{"compound": "Ti3MnPd4", "space_group": "P4/mmm", "method": "r2SCAN", "elastic constant C33 [GPa]": 204.5, "elastic constant C44 [GPa]": 68.54, "Poisson's ratio (Hill average)": 0.363, "longitudinal speed of sound in a polycrystal [km/s]": 5.279, "transverse speed of sound in a polycrystal [km/s]": 2.447, "elastic Debye temperature [K]": 334.8}
{"compound": "Ru2PtNiAl4", "space_group": "P4mm", "method": "PBEsol", "elastic constant C33 [GPa]": 348.8, "elastic constant C44 [GPa]": 109.1, "Poisson's ratio (Hill average)": 0.293, "longitudinal speed of sound in a polycrystal [km/s]": 6.082, "transverse speed of sound in a polycrystal [km/s]": 3.289, "elastic Debye temperature [K]": 463.7}
{"compound": "Ti10Ga6N", "space_group": "P-31m", "method": "PBEsol", "elastic constant C33 [GPa]": 182.3, "elastic constant C44 [GPa]": 86.64, "Poisson's ratio (Hill average)": 0.272}
{"compound": "MoCr8", "space_group": "I4/mmm", "method": "PBEsol", "elastic constant C33 [GPa]": 515.0, "elastic constant C44 [GPa]": 101.3, "Poisson's ratio (Hill average)": 0.301, "longitudinal speed of sound in a polycrystal [km/s]": 7.443, "transverse speed of sound in a polycrystal [km/s]": 3.970, "elastic Debye temperature [K]": 582.3}
{"compound": "SnTi2Se6", "space_group": "P-31m", "method": "r2SCAN+D3(BJ)", "elastic constant C33 [GPa]": 34.43, "elastic constant C44 [GPa]": 11.83, "Poisson's ratio (Hill average)": 0.271}
{"compound": "Hf2AlGe4", "space_group": "P-4m2", "method": "HISS", "elastic constant C33 [GPa]": 143.1, "elastic constant C44 [GPa]": 80.56, "Poisson's ratio (Hill average)": 0.262}
{"compound": "Ta2NbMo5", "space_group": "I4/mmm", "method": "PBEsol", "elastic constant C33 [GPa]": 445.5, "elastic constant C44 [GPa]": 91.79, "Poisson's ratio (Hill average)": 0.312, "longitudinal speed of sound in a polycrystal [km/s]": 5.732, "transverse speed of sound in a polycrystal [km/s]": 2.998, "elastic Debye temperature [K]": 395.8}
{"compound": "Y4InSe3", "space_group": "I4/mmm", "method": "PBEsol", "elastic constant C33 [GPa]": 186.2, "elastic constant C44 [GPa]": 25.13, "Poisson's ratio (Hill average)": 0.265, "longitudinal speed of sound in a polycrystal [km/s]": 4.650, "transverse speed of sound in a polycrystal [km/s]": 2.629, "elastic Debye temperature [K]": 299.7}
{"compound": "Ba2Au4ZnGe3", "space_group": "P-4m2", "method": "HSE06", "elastic constant C33 [GPa]": 102.3, "elastic constant C44 [GPa]": 37.05, "Poisson's ratio (Hill average)": 0.307}
{"compound": "RbSrCl2Br", "space_group": "P4/mbm", "method": "PBEsol", "elastic constant C33 [GPa]": 55.95, "elastic constant C44 [GPa]": 7.07, "Poisson's ratio (Hill average)": 0.305, "longitudinal speed of sound in a polycrystal [km/s]": 3.277, "transverse speed of sound in a polycrystal [km/s]": 1.736, "elastic Debye temperature [K]": 177.6}
{"compound": "AuInSn", "space_group": "P42/mmc", "method": "HSE06", "elastic constant C33 [GPa]": 93.38, "elastic constant C44 [GPa]": 17.07, "Poisson's ratio (Hill average)": 0.379}
{"compound": "Y3Sc2Sb3", "space_group": "P63/mcm", "method": "HSE03", "elastic constant C33 [GPa]": 145.0, "elastic constant C44 [GPa]": 41.08, "Poisson's ratio (Hill average)": 0.252}
{"compound": "Mn5Rh", "space_group": "P-62m", "method": "PBEsol", "elastic constant C33 [GPa]": 584.6, "elastic constant C44 [GPa]": 156.2, "Poisson's ratio (Hill average)": 0.291, "longitudinal speed of sound in a polycrystal [km/s]": 7.288, "transverse speed of sound in a polycrystal [km/s]": 3.959, "elastic Debye temperature [K]": 593.7}
{"compound": "InAlSe2", "space_group": "I4/mcm", "method": "SG4", "elastic constant C33 [GPa]": 96.10, "elastic constant C44 [GPa]": 24.49, "Poisson's ratio (Hill average)": 0.223, "longitudinal speed of sound in a polycrystal [km/s]": 3.680, "transverse speed of sound in a polycrystal [km/s]": 2.197, "elastic Debye temperature [K]": 249.5}
{"compound": "La2Al2Se", "space_group": "R-3m", "method": "PBEsol", "elastic constant C33 [GPa]": 85.11, "elastic constant C44 [GPa]": 57.41, "Poisson's ratio (Hill average)": 0.230, "longitudinal speed of sound in a polycrystal [km/s]": 4.949, "transverse speed of sound in a polycrystal [km/s]": 2.932, "elastic Debye temperature [K]": 327.2}
{"compound": "ThRh2B2C", "space_group": "I4/mmm", "method": "PBEsol", "elastic constant C33 [GPa]": 358.4, "elastic constant C44 [GPa]": 41.66, "Poisson's ratio (Hill average)": 0.361, "longitudinal speed of sound in a polycrystal [km/s]": 5.648, "transverse speed of sound in a polycrystal [km/s]": 2.636, "elastic Debye temperature [K]": 381.0}